Calculated properties

formula & space group & functional & result \\
\hline
Sc5Ni4Au & P4/mmm, #123 & r²SCAN & partial DOS of Sc 3d states at EF per eV and Sc atom 0.62; partial DOS of Ni 3d states at EF per eV and Ni atom 0.54; partial DOS of Au 5d states at EF per eV and Au atom 0.080 \\
CrPd14In & P4/mmm, #123 & r²SCAN & N(EF) 1.28 per eV per atom \\
Ba5In2 & C2/c, #15 & r²SCAN & magnetic moment 0.00 Bohr magnetons per atom \\
Li3AlAs2 & Ibam & r²SCAN & CBM effective mass 0.61 mₑ \\
Na2CeNpS4 & P2/m, #10 & r²SCAN & Ce spin moment magnitude (with SOC) 0.98 μB; Np spin moment magnitude (with SOC) 3.48 μB \\
CuV2(P2O7)2 & P21/c & r2SCAN+U & V/N 12.9 Å³ per atom \\
ZrCoNiSi2 & I-4m2, #119 & r²SCAN & bulk modulus B 181 GPa \\
CaCrC & P4/nmm, #129 & r2SCAN+rVV10 & real part ε1 of the complex permittivity for 633 nm light 2.5; ε2 at 633 nm 11 \\